At the r2SCAN level, PtLa5 (Cm) shows a states at Fermi level with spin-orbit coupling of 0.94 per eV per atom and a cohesive energy with spin-orbit coupling of 4.45 eV/atom.
At the r2SCAN level, Sn4Pd3NiLa2 (P-4m2) shows a states at Fermi level with spin-orbit coupling of 0.58 per eV per atom.
At the r2SCAN level, PtCo5 (Cmmm) shows a states at Fermi level with spin-orbit coupling of 0.68 per eV per atom and a cohesive energy with spin-orbit coupling of 4.75 eV/atom.
At the r2SCAN level, Zn4Cu2Pt3 (C2/m) shows a states at Fermi level with spin-orbit coupling of 0.30 per eV per atom and a cohesive energy with spin-orbit coupling of 3.62 eV/atom.
According to r2SCAN, Au4MgSc (C2/m) has a states at Fermi level with spin-orbit coupling of 0.41 per eV per atom.
At the r2SCAN level, WMo3 (P4/mmm) shows a states at Fermi level with spin-orbit coupling of 0.50 per eV per atom.
At the r2SCAN level, Pd2PtZn8 (C2/m) shows a states at Fermi level with spin-orbit coupling of 0.26 per eV per atom.
According to r2SCAN, Rh6Mo5W (Cmmm) has a states at Fermi level with spin-orbit coupling of 0.48 per eV per atom.